First-principles data

formula; symmetry; case; functional; mean atomic volume [Å³ per atom]
monoclinic BiPd2Rh2La2SbAs2; P21/m; superlattice with a 2 + 2 repeat; PBEsol; 21
orthorhombic SrBaCs2Sb2; Pmma; superlattice with a 2 + 2 repeat; HSE06; 51